First-principles data

tetragonal HfHgGa2 (P4/mmm) | r²SCAN | energy of formation: -0.23 eV per atom
tetragonal xenon(II) bromide (I4/mmm) | LDA | energy of formation: -0.18 eV per atom
C22H15Cl2O6P (P1) | rVV10 | energy of formation: -0.36 eV per atom
orthorhombic SrMgSn2Se4 (Imma), Imma order with 46% unlike pairs | PBEsol | energy of formation: -0.96 eV per atom
tetragonal ordered PbS0.25Se0.75 (P4/mmm) | r²SCAN (remark: doubtful: it includes the strain energy of another functional's geometry) | energy of formation: -0.69 eV per atom
tetragonal ordered Mg0.25Zn0.75Co (P4/mmm) | MACE-MPA-0 (machine-learned potential) (remark: doubtful: it relaxed to a cell whose proportions differ from the given one's by over 8%) | energy of formation: 0.06 eV per atom
orthorhombic Hf2TiNi4Ge4 (Immm) | LDA (remark: doubtful: it includes the strain energy of another functional's geometry) | energy of formation: -0.69 eV per atom
HgBe3S3Te (R3m) | SOGGA | energy of formation: -0.65 eV per atom
Cu2BiSbS2H4 (Amm2) | r²SCAN | energy of formation: 0.27 eV per atom
monoclinic Cd2Ti2SnO8 (C2/m) | SevenNet-0 (machine-learned potential) | energy of formation: -2.15 eV per atom
hexagonal Ta2NbN3 (P-6) | PET-OMat-S (machine-learned potential) | energy of formation: -1.14 eV per atom
Al3S4 (C2/m) | MS0 | energy of formation: -0.98 eV per atom
monoclinic Cu4AgSn (C2) | MACE-MPA-0 (machine-learned potential) | energy of formation: 0.05 eV per atom
cubic Pd2CoSn (F-43m) | SevenNet-0 (machine-learned potential) | energy of formation: -0.21 eV per atom
rhombohedral P4Te3 (R-3m) | r2SCAN+D4 (remark: doubtful: it includes the strain energy of another functional's geometry) | energy of formation: 0.25 eV per atom
monoclinic EuNi2In2 (C2/m) | r²SCAN | energy of formation: -0.34 eV per atom
rhombohedral Ga5Al2P4Sb3 (R3m) | AM05 (remark: doubtful: it includes the strain energy of another functional's geometry) | energy of formation: -0.20 eV per atom
tetragonal ordered SnS0.4Se0.2Te0.4 (I4mm) | r²SCAN | energy of formation: -0.30 eV per atom
cubic lead manganese tungstate (Fm-3m) | PBEsol | energy of formation: -1.65 eV per atom
orthorhombic MgInF5 (Immm) | AM05 (remark: doubtful: it includes the strain energy of another functional's geometry) | energy of formation: -2.79 eV per atom
orthorhombic Ti3Ga5 (Pmmm) | HSE06 (remark: doubtful: it includes the strain energy of another functional's geometry) | energy of formation: -0.49 eV per atom
monoclinic Sc2In2P3F3 (C2) | LAK (remark: doubtful: it includes the strain energy of another functional's geometry) | energy of formation: -1.96 eV per atom
tetragonal SnHg4S2Te3 (I4mm) | r²SCAN | energy of formation: -0.09 eV per atom
monoclinic copper germanium telluride (Cm) | SOGGA11 (remark: doubtful: it includes the strain energy of another functional's geometry) | energy of formation: -0.03 eV per atom [measured: Cu2GeTe3 (phase not stated): formation enthalpy = -92 kJ/mol (298 K, EMF)]